DFT results

Compound; Symmetry; System; Theory; Calculated band-gap energy [eV]; experiment
Al2Pt; P4/mmm, no. 123; -; r2SCAN meta-GGA; 0.0; Al2Pt (Fm-3m): band gap = 0 eV (a metal, no gap)
SSe5Sn3; -; 2D form, under an in-plane biaxial strain of +1%; HSE03; 1.4; -
Ga3InS4; P3m1, no. 156; -; HSE06@PBE; 2.1; -
MoS4W; -; 2D form; HSE06 hybrid DFT; 2.2; -
LiS2Sc; R-3m, no. 166; (0001) in-plane biaxial strain of -1%; r2SCAN meta-GGA; 1.8; -
F4Sn; I4/mmm, no. 139; -; PBE0; 6.1; -
F4LiSc; R-3m, no. 166; +4.5% [0001]/[1-100] shear strain; HSEsol; 8.2; -
O4Ru; C2/c, no. 15; -; HSE06@PBE; 3.7; -